formula & space group & case & functional & result & measured \\
\hline
ThFe2B6 & Immm & no spin & DFT-r2SCAN & ρ$_{calc}$ 8.27 g cm⁻³; crystal binding energy relative to isolated atoms 6.26 eV atom⁻¹; total DOS at the Fermi energy 0.272 per eV per atom & - \\
hexagonal MgRh$_{6}$P$_{4}$ & P$\bar{6}$m2, #187 & - & r2SCAN+rVV10 & ρ$_{calc}$ 8.48 g cm⁻³; energy above the convex hull of competing phases 26 meV atom⁻¹; crystal binding energy relative to isolated atoms 5.44 eV atom⁻¹; total DOS at the Fermi energy 0.39 per eV per atom & - \\
tetragonal SrLaTc$_{4}$Si$_{4}$ & P4/mmm, #123 & - & DFT-r2SCAN & ρ$_{calc}$ 6.51 g cm⁻³; energy above the convex hull of competing phases 38 meV atom⁻¹; crystal binding energy relative to isolated atoms 5.47 eV atom⁻¹; total DOS at the Fermi energy 0.73 per eV per atom & - \\
orthorhombic NaAgSe & Cmcm, #63 & - & r2SCAN+rVV10 & ρ$_{calc}$ 5.22 g cm⁻³; crystal binding energy relative to isolated atoms 3.00 eV atom⁻¹ & - \\
cubic Mg$_{3}$SbI$_{3}$ & Pm$\bar{3}$m, #221 & - & r2SCAN+rVV10 & ρ$_{calc}$ 4.56 g cm⁻³; energy above the convex hull of competing phases 119 meV atom⁻¹; crystal binding energy relative to isolated atoms 2.64 eV atom⁻¹ & - \\
Ti3Sn & Pm-3n & no spin & DFT-r2SCAN & ρ$_{calc}$ 6.10 g cm⁻³; crystal binding energy relative to isolated atoms 4.64 eV atom⁻¹; total DOS at the Fermi energy 1.684 per eV per atom & Ti3Sn (P63/mmc): density = 6 g/cm³ \\
Na2TlSb & Fm-3m & - & r2SCAN+rVV10 & ρ$_{calc}$ 5.89 g cm⁻³; energy above the convex hull of competing phases 10 meV atom⁻¹; crystal binding energy relative to isolated atoms 2.26 eV atom⁻¹ & - \\
trigonal K$_{5}$BaH$_{2}$ & P$\bar{3}$m1, #164 & - & r2SCAN+rVV10 & ρ$_{calc}$ 1.46 g cm⁻³; energy above the convex hull of competing phases 118 meV atom⁻¹; crystal binding energy relative to isolated atoms 1.57 eV atom⁻¹; total DOS at the Fermi energy 0.54 per eV per atom & - \\
tetragonal Na$_{2}$HgO$_{2}$ & I4/mmm, #139 & - & DFT-r2SCAN & ρ$_{calc}$ 6.06 g cm⁻³; energy above the convex hull of competing phases -143 meV atom⁻¹; crystal binding energy relative to isolated atoms 2.87 eV atom⁻¹ & - \\
LiSCN & Cmcm & - & r2SCAN+rVV10 & ρ$_{calc}$ 1.61 g cm⁻³; energy above the convex hull of competing phases 208 meV atom⁻¹; crystal binding energy relative to isolated atoms 4.67 eV atom⁻¹ & - \\
hexagonal LuMn$_{3}$B$_{2}$ & P6/mmm, #191 & - & DFT-r2SCAN & ρ$_{calc}$ 8.42 g cm⁻³; energy above the convex hull of competing phases 45 meV atom⁻¹; crystal binding energy relative to isolated atoms 4.75 eV atom⁻¹; total DOS at the Fermi energy 0.49 per eV per atom & - \\
orthorhombic CaAuCd$_{2}$ & Cmcm, #63 & - & DFT-r2SCAN & ρ$_{calc}$ 8.26 g cm⁻³; energy above the convex hull of competing phases -11 meV atom⁻¹; crystal binding energy relative to isolated atoms 2.44 eV atom⁻¹; total DOS at the Fermi energy 0.40 per eV per atom & - \\
RbTi2(PO4)3 & R-3c & - & DFT-r2SCAN & ρ$_{calc}$ 3.26 g cm⁻³; energy above the convex hull of competing phases -23 meV atom⁻¹; crystal binding energy relative to isolated atoms 5.81 eV atom⁻¹ & - \\
LuPtB & Pnma & - & DFT-PBE & ρ$_{calc}$ 13.94 g cm⁻³; energy above the convex hull of competing phases 266 meV atom⁻¹; crystal binding energy relative to isolated atoms 6.00 eV atom⁻¹; total DOS at the Fermi energy 0.48 per eV per atom & - \\
tetragonal LiAgBeF$_{4}$ & I$\bar{4}$, #82 & - & r2SCAN+rVV10 & ρ$_{calc}$ 4.05 g cm⁻³; energy above the convex hull of competing phases 38 meV atom⁻¹; crystal binding energy relative to isolated atoms 4.48 eV atom⁻¹ & - \\
cubic Nb$_{6}$GeSb & Pm$\bar{3}$, #200 & - & DFT-r2SCAN & ρ$_{calc}$ 8.79 g cm⁻³; energy above the convex hull of competing phases 40 meV atom⁻¹; crystal binding energy relative to isolated atoms 5.96 eV atom⁻¹; total DOS at the Fermi energy 1.23 per eV per atom & - \\
orthorhombic Co$_{2}$NiBe$_{3}$ & Cmcm, #63 & - & DFT-r2SCAN & ρ$_{calc}$ 6.62 g cm⁻³; crystal binding energy relative to isolated atoms 4.55 eV atom⁻¹; total DOS at the Fermi energy 0.406 per eV per atom & - \\
tetragonal Rb$_{4}$ZnSbCl$_{3}$ & P4/nmm, #129 & - & DFT-HSE06 & ρ$_{calc}$ 3.29 g cm⁻³; energy above the convex hull of competing phases 23 meV atom⁻¹ & - \\
triclinic Sn$_{2}$(PO$_{4}$)(OH) & P1, #1 & - & r2SCAN+rVV10 & ρ$_{calc}$ 4.27 g cm⁻³; energy above the convex hull of competing phases 36 meV atom⁻¹; crystal binding energy relative to isolated atoms 4.78 eV atom⁻¹ & - \\
BaW2P2 & P-6m2 & - & DFT-r2SCAN & ρ$_{calc}$ 7.50 g cm⁻³; crystal binding energy relative to isolated atoms 5.54 eV atom⁻¹; total DOS at the Fermi energy 0.29 per eV per atom & - \\
monoclinic Ti$_{2}$BC & C2/m, #12 & - & DFT-r2SCAN & ρ$_{calc}$ 4.59 g cm⁻³; crystal binding energy relative to isolated atoms 6.73 eV atom⁻¹; total DOS at the Fermi energy 0.313 per eV per atom & - \\
Heusler Fe$_{2}$TiSn & - & - & r2SCAN+rVV10 & ρ$_{calc}$ 8.11 g cm⁻³; energy above the convex hull of competing phases 60 meV atom⁻¹; crystal binding energy relative to isolated atoms 4.70 eV atom⁻¹; total DOS at the Fermi energy 0.56 per eV per atom & - \\
hexagonal BaSrPt$_{2}$ & P$\bar{6}$m2, #187 & - & DFT-r2SCAN & ρ$_{calc}$ 8.79 g cm⁻³; crystal binding energy relative to isolated atoms 4.68 eV atom⁻¹; total DOS at the Fermi energy 0.227 per eV per atom & - \\
tetragonal MgRh$_{4}$Ir$_{4}$ & I4/mmm, #139 & - & DFT-r2SCAN & ρ$_{calc}$ 15.62 g cm⁻³; energy above the convex hull of competing phases 91 meV atom⁻¹; crystal binding energy relative to isolated atoms 5.84 eV atom⁻¹; total DOS at the Fermi energy 1.22 per eV per atom & - \\
monoclinic Ca$_{3}$MgSi$_{2}$ & P2$_{1}$/m, #11 & - & r2SCAN+rVV10 & ρ$_{calc}$ 2.22 g cm⁻³; crystal binding energy relative to isolated atoms 3.53 eV atom⁻¹ & - \\
CaAuAsO4 & Cmcm & - & DFT-r2SCAN & ρ$_{calc}$ 6.34 g cm⁻³; energy above the convex hull of competing phases 154 meV atom⁻¹; crystal binding energy relative to isolated atoms 4.48 eV atom⁻¹ & - \\
rhombohedral KYSe$_{2}$ & R$\bar{3}$m, #166 & - & r2SCAN+rVV10 & ρ$_{calc}$ 4.16 g cm⁻³; energy above the convex hull of competing phases -205 meV atom⁻¹; crystal binding energy relative to isolated atoms 4.73 eV atom⁻¹ & - \\
orthorhombic ErCoSi$_{2}$ & Cmcm, #63 & - & r2SCAN+rVV10 & ρ$_{calc}$ 7.51 g cm⁻³; energy above the convex hull of competing phases 6 meV atom⁻¹; total DOS at the Fermi energy 0.43 per eV per atom & - \\
tetragonal Ba$_{2}$Mo$_{3}$N$_{7}$ & P$\bar{4}$2$_{1}$m, #113 & - & DFT-r2SCAN & ρ$_{calc}$ 5.12 g cm⁻³; crystal binding energy relative to isolated atoms 5.35 eV atom⁻¹; total DOS at the Fermi energy 0.216 per eV per atom & - \\
hexagonal La$_{2}$Al$_{2}$Br & P6$_{3}$/mmc, #194 & - & DFT-PBEsol & ρ$_{calc}$ 5.09 g cm⁻³; total DOS at the Fermi energy 0.39 per eV per atom & - \\
orthorhombic Na$_{3}$Sc(BO$_{3}$)$_{2}$ & Pnnm, #58 & - & DFT-r2SCAN & ρ$_{calc}$ 2.74 g cm⁻³; energy above the convex hull of competing phases 17 meV atom⁻¹; crystal binding energy relative to isolated atoms 5.72 eV atom⁻¹ & - \\
tetragonal Li$_{2}$CdSnS$_{4}$ & I$\bar{4}$2m, #121 & - & DFT-r2SCAN & ρ$_{calc}$ 3.41 g cm⁻³; energy above the convex hull of competing phases -7 meV atom⁻¹; crystal binding energy relative to isolated atoms 3.42 eV atom⁻¹ & - \\